Simulation summary

Compound	Space group	Functional	Remark	Result
Ca2PdGe2	C2/m	r2SCAN meta-GGA	-	incompressibility 68 GPa
Y₃Mg₈	R3̄m, #166	r2SCAN meta-GGA	-	incompressibility 42 GPa
MnNi₁₄As	P4/mmm, #123	r2SCAN meta-GGA	-	ρλ product along the least favorable axis 11.5 ×10⁻¹⁶ Ω m²; charge-current spin polarization Pj 51 %
Rb₂K₃US₆	C2/m, #12	r2SCAN+rVV10	-	U 6d PDOS at EF (states/eV/U atom) 0.006; U 5f PDOS at EF (states/eV/U atom) 0.022; S 3p PDOS at EF (states/eV/S atom) 1.24
RbLiCN₂	P2/c, #13	HSE06 hybrid DFT	-	computed minimum direct energy gap 5.07 eV; bandgap calculated with spin–orbit coupling (SOC) 4.57 eV
Li₄TlInBi₂	P4/mmm, #123	r2SCAN meta-GGA	-	bandgap calculated with spin–orbit coupling (SOC) 0.00 eV
ZrVO4	I41/a	r2SCAN+U shifted to the HSE06 gap	-	ordinary-ray index of refraction at a wavelength of 589 nm 2.42; n (E ∥ c, λ = 589 nm) 2.37
C₁₂H₉F₃N₂Si	P1̄, #2	r2SCAN+rVV10 shifted to the HSE06 gap	-	RI at 589 nm (vibration direction 31° from a) 1.55; refractive index n at 37° from [010] (λ = 589 nm) 1.90; n (λ = 589 nm, E at 59° to c) 2.88
Ba4Bi3O10	I4/mmm	r2SCAN meta-GGA	-	ε2 at 3 eV excluding the intraband (Drude) term 1.7; ε2 at 5 eV excluding the intraband (Drude) term 3.1
NaTc2Br8	P-1	r2SCAN+rVV10	-	electron DOS mass mde 4.9 mₑ; Nc at 300 K 2.7e+20 cm^-3; CB1–CB2 separation within the CBM spin channel 0.08 eV; hole effective mass 16 mₑ; valence-band density-of-states effective mass 11 mₑ; effective density of states in the valence band at 300 K 9.5e+20 cm^-3
Ce₄O₄I₃Cl	P4mm, #99	HSE06 hybrid DFT	-	computed minimum direct energy gap 2.88 eV
Mo5B3	I4/mcm	r2SCAN meta-GGA	-	elastic tensor component C11 556 GPa; elastic tensor component C12 158 GPa; elastic tensor component C13 214 GPa; elastic tensor component C33 502 GPa; elastic tensor component C44 192 GPa; elastic tensor component C66 171 GPa
Ba₃CoRu₂O₉	P3̄m1, #164	r2SCAN+U	-	computed minimum direct energy gap 1.15 eV
La₂EuB₁₀O₁₉	C2, #5	r2SCAN meta-GGA	-	computed minimum direct energy gap 0.32 eV
CoTeSe₂	P2₁/m, #11	r2SCAN+rVV10	metallic, and in good metals electrons carry most of the heat	Pugh ratio (K/G) 2.02; longitudinal speed of sound 2.83 km s⁻¹; transverse elastic wave velocity vt 1.55 km s⁻¹; average elastic wave velocity vm 1.73 km s⁻¹; Debye temperature (ΘD) 181 K; minimum lattice contribution to the thermal conductivity 0.41 W/mK
ScCu₅Sn₂	P4/mmm, #123	r2SCAN meta-GGA	-	volume-normalized absorption cross section of a small nanosphere in water (400–700 nm) 15 μm²/μm³; volume-normalized absorption cross section of a small nanosphere in water (700–1350 nm) 4.1 μm²/μm³